Compound  System  Functional  Remark  Result
amorphous Si3N4 film surface with NH2 and NH site densities of 4.3 and 4.3 nm⁻², respectively  reaction Mo(CO)6 → Mo(CO)5* + CO at a full inhibitor layer of butanoic acid (bound by nPrCOOH + NH2* → C4H7O2* + NH3; 4.3 per nm²), less one molecule per cell,, surface cell area 1.16 nm²  HSE06-D3(BJ)//r²SCAN+rVV10  not checked against measurements; its edge-sharing tetrahedra may be unusually reactive; one patch of a glass that a learned potential made; the slab has a lower form  reaction energy before product desorption, relative to the separated reactants 0.97 eV
4H-silicon carbide  P(Si)–C(i) center, 4H polytype, charge +1, spin 1, on the hexagonal site of Si, about Cs symmetry, nucleus: C with 4 Si at 1.85 to 1.89 Å, 2.73 Å from the atom with the most spin, mean of 2 alike  HSE06  -  ¹³C hyperfine A-tensor eigenvalue closest to zero 13.5 MHz; A(¹³C) principal value (second largest in magnitude) 13.6 MHz; ¹³C hyperfine principal value Azz (largest in magnitude) 19.5 MHz; core-polarization correction to the ¹³C Fermi-contact hyperfine coupling -1.46 MHz
monolayer GaSe-type AlS on a polar monolayer of α-In2Se3  2×2 on √3×√3 cells, rotated by 30°, the polar layer strained to fit, the polar layer's dipole towards GaSe-type AlS, which lies on its fourfold side  HSE06 on r²SCAN+rVV10 geometries  not checked against measurements  theoretical E_gap 1.52 eV
vacuum-separated ZrO2 (100) slab containing 6 cation layers and constructed from the monoclinic structure (space group P21/c)  2 H2O adsorbed on each surface per 28 Å² cell  LDA on r²SCAN+rVV10 geometries  the same calculation in r2SCAN+rVV10 missed its lab check  E_surf (mean of both faces, relative to the crystal and free H2O at 0 K) -0.54 J m⁻²; reaction energy per H2O taken up by the bare film (negative if exothermic) -2.040 eV